Simulation summary

## tetragonal Cu3VSe4 (copper vanadium selenide) (I-42m, tetragonal)
PBE results
density: 5.43 g/cm³
cohesive energy: 3.63 eV/atom
states at Fermi level: 0.17 per eV per atom

## orthorhombic BaIBr (barium bromoiodide) (Pnma, orthorhombic)
PBE results
density: 4.95 g/cm³
energy above competing phases: -18 meV/atom
cohesive energy: 3.59 eV/atom
experimental value: BaIBr (Pnma): density 5.2 g/cm³ (single crystal, Eu-doped)

## chalcopyrite BeSiAs2
PBE results
density: 4.02 g/cm³
energy above competing phases: -92 meV/atom
cohesive energy: 3.77 eV/atom

## tetragonal Zr2Ni2Sn (P42/mnm, tetragonal)
r2SCAN results
density: 8.16 g/cm³
energy above competing phases: 37 meV/atom
cohesive energy: 5.39 eV/atom
states at Fermi level: 0.54 per eV per atom